Computed values

| Crystal | System | Theory | Remark | Result |
|---|---|---|---|---|
| β-Si3N4(0001) with 6.0 NH2 and 6.0 NH per nm² | etch step (*N)2SiF2 + H2O(g) → (*N)SiF2(OH) + *NH (H2O breaking the Si-N back bond; once the site has reacted with 1 HF; the site also has a dative bond to *NH2), 1.50 nm² cell | RPBE//r2SCAN+rVV10 | not checked against measurements; other bonds change too | energy of reaction at the most stable site found, referenced to the separated reactants -0.98 eV |
| splitting of SiCl3CH3* into co-products CH3* and SiCl3* on the (111) face of copper | - | RPBE//rev-vdW-DF2 | not checked against measurements | reaction energy E_rxn, non-interacting separate adsorbates 1.01 eV |
| decomposition of adsorbed HBr to Br and H adatoms on the Si-terminated (10-11) face of hexagonal-phase MoSi2 | - | RPBE//rev-vdW-DF2 | not checked against measurements; the surface itself rearranges | reaction energy E_rxn, non-interacting separate adsorbates -1.29 eV |
| the reaction SiClF2* → SiF2* + Cl* on Ni/Si-terminated NiSi(010) (axes b < a < c) | - | RPBE//rev-vdW-DF2 | not checked against measurements | reaction energy E_rxn, non-interacting separate adsorbates -0.44 eV |